## CO adsorbed on hydroxylated bixbyite Y2O3(111), with 3.1 bridging OH per nm², coverage 0.52 per nm², intact
HSE06-D3//r²SCAN+rVV10 results
remark: not checked against measurements
E_ads (negative for stable adsorption): -0.39 eV

## the reaction SiHI2* → SiHI* + I* on Ru/Si-terminated CsCl-type RuSi(110)
rev-vdW-DF2 results
remark: this method missed its lab check
forward activation barrier from the adsorbed reactant: 0.35 eV

## splitting of IrH(PF3)3* into IrH(PF3)2* + PF3* on the mixed aluminum/iridium-terminated IrAl(110) surface
rev-vdW-DF2 results
remark: this method puts whole depositions too far uphill
reaction energy with each species adsorbed separately: -0.82 eV

## uncovered (111) face of CoSi2 with a terminal silicon–cobalt–silicon trilayer, surface Co atom (bonded to 7 Si, and to N of the adsorbate; 1.3 Å below the adsorbate-free surface's top heavy atom) beside intact adsorbed NO, coverage 0.91 per nm²
PBEsol ΔSCF on r²SCAN+rVV10 geometries results
remark: its lab check passed, but had no case like this; its calibration, in a metal, may not carry over
binding energy of the Co 2p3/2 photoemission line (zero at the Fermi level, calibrated using one measured line): 778.64 eV

## [Bi(C6H4O2)(H2O)3]⁺ cation in water, roughly square pyramidal, singlet, ligand bound by 2 phenolic O; ligand, in any protonation state: catecholate
B3LYP-D4/C-PCM with no outer waters results
maximum harmonic frequency ω_max: 3820 cm⁻¹

## C-type lanthana, Si_{La}, on the 24d site with 6 O neighbours at a mean 2.45 Å, in the growth that favours it most, with chemical potentials relative to the elements of -0.28 eV for Si and -1.54 eV for La
r²SCAN with HSE06 band edges results
remark: not checked against measurements
charge-state +1 formation energy (EF at the VB maximum): -1.17 eV
formation energy (EF = Eg/2): 1.29 eV

## alpha-gallium(III) oxide, Ge_{Ga}, charge +1, no free-carrier scattering, 1e20 defects/cm³, averaged over directions
PBEsol (partly with r²SCAN force constants) + T-matrix and Boltzmann transport results
remark: the same calculation in r2SCAN missed its lab check on dopants that give free carriers; the defect's scattering is probably a little low
reduction in lattice thermal conductivity at 300 K: 1.5 %
additional thermal resistivity at 300 K: 1.0 m K/kW

## two-atom system of uncharged Br and Hg in free space, lowest electronic state found, relative to the separate atoms
scalar-relativistic Hartree-Fock results
remark: not checked against measurements
two-body interaction energy at 2.4 Å separation: -0.415 eV

## two-atom system of uncharged Cd and Sb in free space, lowest electronic state found, relative to the separate atoms
scalar-relativistic PBE0 results
remark: not checked against measurements
two-body interaction energy at 2.4 Å separation: 0.506 eV
two-body interaction energy at 2.6 Å separation: -0.014 eV
two-body interaction energy at 2.8 Å separation: -0.226 eV

## low-density non-crystalline InGaZnO4 (mass density 4.75 g/cm³), O atom (bonded to 2 In, 1 Ga and 1 Zn at 1.92 to 2.16 Å), defect-free, quenched sample 5
HSE06 on r²SCAN geometries results
remark: such values missed their lab check; a learned potential made the glass
¹⁷O quadrupolar coupling constant C_Q: -1.77 MHz

## gas-phase dissociation iBu → iPr + CH2, parent molecule: isobutyl radical
B2GP-PLYP-D3(BJ)//ωB97X-D3(BJ) results
remark: not checked against measurements
0 K bond dissociation energy: 4.02 eV

## β-silicon carbide, Al_{Si}-B_{Si} pair, 3C polytype, charge 0, Cs symmetry, local vibrational mode: the only one, mostly of atoms other than the defect's B, in a phonon gap
DFT (r2SCAN) results
fraction of the mode's kinetic energy on a C atom 1.67 Å from the defect's B atom (larger fraction of 2 such atoms): 0.36
squared amplitude of the normalised mass-weighted eigenvector on a C atom 1.67 Å from the defect B, smaller of 2 such values: 0.26
fraction of the mode's kinetic energy localized on the defect's B atom: 0.08

## gaseous AlMe(tBu), name: (tert-butyl)(methyl)aluminium
B2GP-PLYP-D3(BJ)//ωB97X-D3(BJ) results
IP_ad: 5.96 eV

## gas-phase dissociation Cu(PMe3) → Cu + PMe3
r²SCAN-D4//ωB97X-D3(BJ) results
remark: not checked against measurements
0 K bond dissociation energy: 1.18 eV

## atomic Cl adsorbed on bare wurtzite ZnO(10-10), coverage 0.75 per nm²
r²SCAN+rVV10 results
remark: a self-trapped state could be lower; the gap nearly closes, so it's sensitive to the cell and method
net Bader charge of the adsorbate: -0.62 e
vacuum level shift ΔE_vac due to adsorption: 0.44 eV
modulus of the adsorbate's Hirshfeld-projected spin magnetic moment: 0.00 μB

## gas-phase dissociative electron attachment e⁻ + CH2tBu → tBu⁻ + CH2, parent molecule: neopentyl radical
B2GP-PLYP-D3(BJ)//ωB97X-D3(BJ) results
remark: not checked against measurements
thermodynamic energy threshold E_thr at 0 K: 4.11 eV

## single Al atom on freestanding 1H-MoTe2 monolayer with one Te vacancy in the top Te layer
rev-vdW-DF2 on r²SCAN+rVV10 geometries results
remark: not checked against measurements
activation energy for passing through the sheet from above, starting from the landing site: 3.19 eV
bottom-to-top penetration barrier (Eb) from the as-landed adsorbed state: 1.23 eV

## wurtzite gallium(III) nitride, Ge_{N}, net spin 3 μB at charge +2 and 2 μB at charge +1, in a metastable form at charge +1
DD-r²SCAN results
remark: such values missed their lab check
vertical emission energy for recombination of a conduction band electron with the defect in charge state +2: 2.06 eV
vertical defect-to-conduction-band transition energy, initial charge +1: 3.17 eV
vertical emission energy for radiative hole capture at charge state +1: 0.52 eV
vertical hole photoionization energy of the defect in charge state +2: 1.63 eV

## aqueous Y-O scission with F⁻ as the etching species (YF2(H2O)-OY(OH)2(H2O) cluster for Y2O3), 3 further explicit waters, etchant at 1 mol/L, a path on which the metal first binds the new group
B3LYP-D4/C-PCM results
remark: this method missed its lab check; the metal has fewer neighbors than in many solids, so may react far more easily than its film; the metal may hold too few waters; ωB97M-V's barriers on metals are below measured ones; forms with a further bridge, which can be much lower, were left out
ΔG(lower → upper point) at T = 25 °C using the barrier-determining pair from ωB97M-V: 41.3 kJ/mol

## ZrF4 (β polymorph), (100) surface, reaction ZrI3* + F* + HI(g) → ZrI4* + HF(g) at a top Zr atom (originally bonded to 6 F), 1.54 nm² cell
r²SCAN+rVV10 results
remark: not checked against measurements
reaction energy of the ligand's uptake: 1.11 eV

## two-atom system of uncharged Mn and Fe in free space, lowest electronic state found, relative to the separate atoms
scalar-relativistic ωB97M-V results
remark: not checked against measurements
two-body interaction energy at 1.1 Å separation: 32.23 eV
two-body interaction energy at 1.2 Å separation: 18.81 eV
two-body interaction energy at 1.3 Å separation: 11.43 eV
two-body interaction energy at 1.4 Å separation: 7.747 eV
two-body interaction energy at 1.5 Å separation: 5.907 eV
two-body interaction energy at 1.6 Å separation: 4.477 eV

## scission of SiHI* into SiI* and H* on the (011) face of IrSi terminated by Si (axes b < a < c)
harmonic transition-state theory on rev-vdW-DF2 results
remark: this method missed its lab check on barriers; an adsorbate has partly split; the saddle has no imaginary mode on a rigid slab
common logarithm of the rate constant of the back reaction in s⁻¹ per site, at 300 °C and unit coverages: 9.5

## an antiparallel bilayer of BN in Ab Ba stacking, sites lettered from the bottom, anions in capitals
rev-vdW-DF2 results
remark: not checked against measurements
wavenumber of the rigid-layer shear mode: 33.5 cm⁻¹
wavenumber of the rigid-layer breathing mode: 85.3 cm⁻¹

## Al_Hf in the TaC(001)–m-HfO2(001)–TaC(001) capacitor stack, 2.2 Å from the electrode's outer plane at interface 1, at a site bonded to 1 C + 5 O, 7.5×10¹³ per cm²
DFT (PBEsol) results
remark: one site in one model
number of electrons transferred from the defect to the electrode (Bader): -0.20
qB(Al), the net Bader charge: 2.49 e